We ran PBEsol on As2BiZn4 [P1, triclinic] and found that its calculated band gap is 0.0 eV. When AlNb2Ru4Ti [R-3m, rhombohedral] (R-3m atomic arrangement with 100% mixed pairs) is calculated with HSE06, the calculated band gap is 0.0 eV. When Ru3Rh [Pmm2] is calculated with PBEsol, the calculated band gap is 0.0 eV. When Al5S4Si [I4/m, tetragonal] (at a pressure of 8 GPa) is calculated with HSEsol, the calculated band gap is 0.0 eV. When a 2D slab of C3NH5Br is calculated with HSE06, the calculated band gap is 5.2 eV. When HfZrPtS3Se3 [Cm] is calculated with r2SCAN+D3(BJ), the calculated band gap is 0.9 eV. In experiments on unstrained Al2O6Sr3 (Pa-3), the band gap is 6.3 eV. When Al2O6Sr3 [I4/mmm, tetragonal] (+2.4% isotropic strain within the (100) plane) is calculated with MS0, the calculated band gap is 2.5 eV. When GeHf2NbSi2 [Cmmm, orthorhombic] (at the lattice parameters of Hf2VSi2Ge) is calculated with HSE06, the calculated band gap is 0.0 eV.